At the hybrid DFT (HSE06) level, a W_Al center in monoclinic Al₇BN₈ (No. 8) (ordered compound, not a random alloy, Wyckoff site 4b, 4 × N at d_avg = 1.90 Å) shows a most positive stable charge state of 3 e.